## amorphous InGaO_x (In/Ga = 1/5), Ga atom (bonded to 4 O; 3.35 Å from the defect) at an O vacancy (charge +2; the missing O was bonded to 3 Ga; nearest metals Ga at 1.9 Å, Ga at 2.2 Å, Ga at 2.8 Å, Ga at 3.0 Å and Ga at 3.3 Å)
DFT (r2SCAN) results
remark: such values missed their lab check; a learned potential made the glass; includes a lasting rearrangement of the glass
quadrupole coupling C_Q of ⁷¹Ga: -25.3 MHz
field-gradient asymmetry η: 0.59

## rhombohedral Pb<sub>2</sub>ZrTiO<sub>6</sub> (lead zirconium titanium oxide) [R3m, rhombohedral], strontium-for-lead substitution (SrPb), Wyckoff site 3a, coordination number 9 with O ligands, mean distance 2.77 Å, each chemical potential equal to the energy per atom of the pure element
r2SCAN with HSE06 band edges results
remark: a lower state may be missing; not checked against measurements
formation energy with Fermi level in mid gap: -4.35 eV
most stable charge with Fermi level in mid gap: 0.00 e

## F<sub>2</sub> adsorbed on an amorphous HfO<sub>2</sub> surface carrying 6.7 F per nm², undissociated, 0.84 molecules/nm²
HSE06-D3//r2SCAN+rVV10 results
remark: not checked against measurements; partly dissociated, with a bond stretched by over 18%; one small patch, and a learned potential made the glass; the surface is metastable, as it has a lower form; at best metastable, as a reacted form is lower in r2SCAN+rVV10
adsorption energy (negative if bound): 0.21 eV

## hydroxylated (0001) surface of α-Al<sub>2</sub>O<sub>3</sub> with a bridging OH density of 15.3 nm⁻², reaction O-AlMe(OiPr)* + O3 → O-Al(OiPr)(OOOMe)* (oxidant's insertion; following O-H* + AlMe2(OiPr) → O-AlMe(OiPr)* + CH4; the grafted Al is bonded to one O and one OH of the surface), lateral cell area of 1.37 nm²
rev-vdW-DF2//r2SCAN+rVV10 results
remark: not checked against measurements; a barrierless path may exist; a higher saddle may lie on the way; a lower path may exist; its electronic state is in doubt; one determinant describes ozone poorly; the saddle covers only a later part of the step; the saddle covers only part of the step; the saddle may be that of another motion
reverse barrier: 2.33 eV

## reaction Ru(cymene)(chd)* → Ru(cymene)* + chd* on Ru(0001) precovered with 7.5 O per nm², 1.59 nm² cell, chd: 1,3-cyclohexadiene, cymene: p-cymene
optB88-vdW//rev-vdW-DF2 results
remark: the same calculation in rev-vdW-DF2 missed its lab check on clean surfaces' barriers; includes a transfer of charge that depends on the cell, and is probably overstated; the path may rise further; only an estimate, as no saddle converged
activation barrier from the adsorbed reactant: 0.88 eV

## cubic Y2O3 [Ia-3], Ca on Y's site next to N on O's site, in its lowest form at each charge
DD-r2SCAN results
remark: its two charges lie on unlike sites or axes; not checked against measurements
transition level above valence band (+1/-1): 2.75 eV
pressure coefficient of the transition level's height above the valence band (+1/-1): 7 meV/GPa
pressure coefficient of the transition level's depth below the conduction band (+1/-1): 22 meV/GPa

## InGaZnO<sub>4</sub> in the R3m structure with 11.1% B occupancy of the In positions (dopant density 1.4×10²¹ cm⁻³), layered Ga/Zn ordering, periodically repeated neutral impurities of C<sub>s</sub> symmetry, r2SCAN lattice of the pure host crystal, spin-orbit coupling not included
DFT (r2SCAN) results
remark: not checked against measurements; another form is close in energy, and other methods may prefer it
band velocity relative to the undoped band's (corrected for the array's band folding, conduction band, at the level that one electron per dopant would reach): 0.95
spectral weight kept by the unfolded band (conduction band, at the level that one electron per dopant would reach): 89 %
share of the band on B (conduction band, at the level that one electron per dopant would reach): 0.7 %
share of the band on the replaced atom before doping (conduction band, at the level that one electron per dopant would reach): 3.0 %

## amorphous InZnO_x (In/Zn = 1/1), O atom (bonded to 2 In and 2 Zn at 1.95 to 2.34 Å), undefected host, quenched structure no. 5
HSE06 on r2SCAN geometries results
remark: such values missed their lab check; a learned potential made the glass
quadrupole coupling C_Q of ¹⁷O: -3.76 MHz